## (110)-oriented silicon with hydrogen surface termination outside the reaction site, gain peak (mostly the Si-H stretch of SiH bonded to three Si) in the infrared difference spectrum (after less before, reacting groups only, field normal to the surface, 20 cm-1 line width) of the step SiH2Cl2(g) → SiHCl2* + H* (at two bonded surface atoms (bare Si and bare Si)), 1.3 nm² surface cell
r2SCAN+rVV10 results
remark: not checked against measurements; this method's intensities are noisy on Si and Ge, and weak ones by twofold or more; the product may have lower forms
IR band strength gained per cell, quoted for a single line with the same peak height: 14 km/mol

## (101) surface of α-cristobalite SiO₂ with 4.9 Q³ silanols/nm², gain peak (mostly the O-H stretch of hydrogen-bonded OH bonded to Mo) in the infrared difference spectrum (after less before, reacting groups only, field normal to the surface, 20 cm-1 line width) of the step O-MoCl4* + H2O → O-MoCl3(OH)* + HCl (earlier: MoCl5 binds at O-H and loses Cl as HCl), 1.6 nm² surface cell
r2SCAN+rVV10 results
remark: not checked against measurements; the product may have lower forms
IR band strength gained per cell, quoted for a single line with the same peak height: 140 km/mol

## surface-hydroxylated α-Al₂O₃(0001) with bridge-bonded OH at an areal density of 15.3 nm⁻², gain peak (mostly the O-H stretch of OH bonded to two Al) in the infrared difference spectrum (after less before, reacting groups only, field normal to the surface, 20 cm-1 line width) of the step O-H* + Hf(MeCp)2Me(OMe) → O-Hf(MeCp)2(OMe)* + CH4, 1.4 nm² surface cell
r2SCAN+rVV10 results
remark: not checked against measurements; the product may have lower forms
IR band strength gained per cell, quoted for a single line with the same peak height: 18 km/mol

## hydroxylated monoclinic HfO₂(1̄11) with terminal and bridging OH densities of 2.3 and 2.3 nm⁻² respectively, gain peak (mostly the rock of CH3 bonded to N) in the infrared difference spectrum (after less before, reacting groups only, field normal to the surface, 20 cm-1 line width) of the step O-H* + SiMe2(NMe2)2 → O-SiMe2(NMe2)* + HNMe2, 1.3 nm² surface cell
r2SCAN+rVV10 results
remark: not checked against measurements; the product may have lower forms
IR band strength gained per cell, quoted for a single line with the same peak height: 1.1 km/mol